Task: estimate the HISS result for the (1 0 0) facet of ordered In0.5Ga0.25Al0.25Te (space group I-42m, no. 121) (slab thickness = 8.3 Å).
Answer: valence band maximum below the vacuum level 5.78 eV

Task: estimate the r²SCAN result for the (110) surface of Cs3BP2 (space group C2/c) (19.8 Å film).
Answer: valence band maximum below the vacuum level 2.48 eV

Q: What does PBEsol give for a (110) film of Cs2LiFeCl6 (about 14 Å thick) (remark: not the ground state)?
A: The valence band maximum below the vacuum level is 6.15 eV.

Task: estimate the r2SCAN+D3(BJ) result for a sheet of HfPt2S3Se3 (space group Cm) (2 layers) (remark: doubtful).
Answer: valence band maximum below the vacuum level 5.79 eV

Task: estimate the rev-vdW-DF2 result for a sheet of MnBr2 (space group P63mc) (3 layers).
Answer: valence band maximum below the vacuum level 6.05 eV

Q: What does r²SCAN give for the (010) surface of Cd2Zn3Se2Te3 (space group Cm) (6.4 Å film)?
A: The valence band maximum below the vacuum level is 5.63 eV.

Task: estimate the r²SCAN result for the (1 0 0) facet of rubidium silver bismuth chloride (Rb2AgBiCl6) (space group I4/m, no. 87) (slab thickness = 11.0 Å).
Answer: valence band maximum below the vacuum level 5.97 eV

Task: estimate the HLE17 result for the (0 1 0) facet of HoNa3Cl6 (space group P21/c, no. 14) (slab thickness = 7.2 Å).
Answer: valence band maximum below the vacuum level 8.41 eV